Calculated properties

According to DFT (r2SCAN), dibarium ferrite (C2/c) has a total magnetic moment per atom of 0.00 Bohr magnetons per atom.

At the DFT (r2SCAN) level, CaYCo2O6 (Imm2) shows a total magnetic moment per atom of 0.10 Bohr magnetons per atom.

At the DFT (r2SCAN) level, UNi2Si2 (I4/mmm) shows a total magnetic moment per atom of 0.00 Bohr magnetons per atom.

At the DFT (r2SCAN) level, TiFe2P2 (P-3m1) shows a total magnetic moment per atom of 0.00 Bohr magnetons per atom.

According to DFT-PBE, SrCu2As2 (I4/mmm) has a total magnetic moment per atom of 0.00 Bohr magnetons per atom.

At the DFT (r2SCAN) level, Ti2Ni (I4/mcm) shows a total magnetic moment per atom of 0.04 Bohr magnetons per atom.

At the r2SCAN+rVV10 level, Fr2MgI4 (I4/mmm) shows a total magnetic moment per atom of 0.00 Bohr magnetons per atom.

According to r2SCAN+rVV10, Al3Cl (P3m1) has a total magnetic moment per atom of 0.00 Bohr magnetons per atom.

According to DFT-PBE, Na3MnCrS5 (C2/m) has a total magnetic moment per atom of 0.00 Bohr magnetons per atom.

At the hybrid DFT (HSE06) level, calcite-type scandium orthoborate shows a total magnetic moment per atom of 0.00 Bohr magnetons per atom.

According to r2SCANh, Mg2BN2Br (C2/c) has a total magnetic moment per atom of 0.00 Bohr magnetons per atom.

At the hybrid DFT (HSE06) level, Li2AuBr3 (C222) shows a total magnetic moment per atom of 0.00 Bohr magnetons per atom.

According to r2SCAN+rVV10, LaAcCr2O6 (P42/mnm) has a total magnetic moment per atom of 0.00 Bohr magnetons per atom.

At the hybrid DFT (HSE06) level, BaTiSeS2 (C2221) shows a total magnetic moment per atom of 0.00 Bohr magnetons per atom.

According to DFT (r2SCAN), GdInBi (Cmcm) has a total magnetic moment per atom of 0.00 Bohr magnetons per atom.

At the DFT-PBE level, La4Mn2P2O5 (R-3m) shows a total magnetic moment per atom of 0.00 Bohr magnetons per atom.

According to DFT (r2SCAN), K3Cr2VO6 (C2/m) (remark: the magnetic order is undecided) has a total magnetic moment per atom of 0.33 Bohr magnetons per atom.

According to optB86b-vdW, tin dichloride (Amm2) has a total magnetic moment per atom of 0.00 Bohr magnetons per atom.

At the DFT (r2SCAN) level, Ti3Al4 (P-6m2) shows a total magnetic moment per atom of 0.00 Bohr magnetons per atom.

According to DFT (r2SCAN), Na3PtAu2 (Cmcm) has a total magnetic moment per atom of 0.00 Bohr magnetons per atom.

According to HSEsol, KAgS (Pnma) has a total magnetic moment per atom of 0.00 Bohr magnetons per atom.

At the DFT (r2SCAN) level, TaMnP (P-62m) shows a total magnetic moment per atom of 0.24 Bohr magnetons per atom.

At the DFT (r2SCAN) level, Ta2N3 (Cmcm) shows a total magnetic moment per atom of 0.00 Bohr magnetons per atom.

At the DFT (r2SCAN) level, LiTaIrGa (F-43m) shows a total magnetic moment per atom of 0.00 Bohr magnetons per atom.